formula	symmetry	case	theory	remark	result
InAlO₃	R3	biaxially strained by -0.5% in the (0001) plane	DFT-PBEsol	-	strain energy 0.775 meV per atom; average in-plane normal stress (+ tensile, − compressive) -2.036 GPa
Co₅PdNi	Cm	biaxially strained by -2% in the (001) plane	DFT-PBE	doubtful	strain energy 8.672 meV per atom
In2AlP2Sb	I-4m2	+0.75% biaxial strain in the (001) plane	DFT-PBE	-	strain energy 0.728 meV per atom; average in-plane normal stress (+ tensile, − compressive) 0.590 GPa
In₄PAs₂Sb	R3m	+3% (0001) biaxial strain, out-of-plane dimension fixed	DFT-PBEsol	-	strain energy 19.27 meV per atom; average in-plane normal stress (+ tensile, − compressive) 3.312 GPa
gallium antimonide (GaSb)	-	under uniaxial strain of +1% in the [001] direction	PBE+D3(BJ)	-	strain energy 0.445 meV per atom; applied uniaxial stress (σ > 0 for tension) 0.514 GPa
La₃FeAl₂O₉	P4/mmm	-3% (001) biaxial strain, out-of-plane dimension fixed	MACE-MPA-0 (machine-learned potential)	-	strain energy 31.93 meV per atom; average in-plane normal stress (+ tensile, − compressive) -16.27 GPa
GeSi₃O₈	Pmmm	under uniaxial strain of -1.5% in the [001] direction, other dimensions fixed	CHGNet 0.3.0+D3(BJ) (machine-learned potential)	-	strain energy 3.088 meV per atom; applied uniaxial stress (σ > 0 for tension) -8.284 GPa
SnAl₂	Immm	biaxially strained by +0.8% in the (010) plane	DFT-PBE	doubtful	strain energy 0.983 meV per atom
silver plumbite (Ag₂PbO₂)	C2/c	biaxially strained by -1.5% in the (001) plane	DFT-PBE	-	strain energy 1.331 meV per atom; average in-plane normal stress (+ tensile, − compressive) -0.627 GPa
BiSbSeTe₂	Cm	biaxially strained by +1.5% in the (001) plane	PET-OMat-S+D3(BJ) (machine-learned potential)	-	strain energy 2.179 meV per atom; average in-plane normal stress (+ tensile, − compressive) 0.711 GPa
GeSi₃C₄	Cm	sheared by +3% between the [001] and [010] axes	GFN1-xTB (tight binding)	-	strain energy 4.230 meV per atom; shear stress 3.912 GPa
SiGe3	P3m1	+1.5% biaxial strain in the (0001) plane	DFT-PBE	-	strain energy 5.215 meV per atom; average in-plane normal stress (+ tensile, − compressive) 2.320 GPa
Fe₅CoSe₆	P3̄m1	under uniaxial strain of -0.75% in the [112̄0] direction	PET-OMat-S (machine-learned potential)	-	strain energy 0.153 meV per atom; applied uniaxial stress (σ > 0 for tension) -0.375 GPa
Fe₄PtNi₃	P4/mmm	sheared by +4.5% between the [001] and [110] axes	PET-OMat-S (machine-learned potential)	-	strain energy 9.055 meV per atom; shear stress 5.388 GPa
silver copper sulfide (AgCuS)	Cmcm	-3.6% (010) biaxial strain, out-of-plane dimension fixed	PET-OMAD-S+D3(BJ) (machine-learned potential)	doubtful: it relaxed to a cell whose proportions differ from the given one's by over 8%	strain energy 19.94 meV per atom; average in-plane normal stress (+ tensile, − compressive) -5.645 GPa
trigonal tellurium	-	+1.5% (101̄0) biaxial strain, out-of-plane dimension fixed	PBE+D3(BJ)	-	strain energy 4.324 meV per atom; average in-plane normal stress (+ tensile, − compressive) 1.406 GPa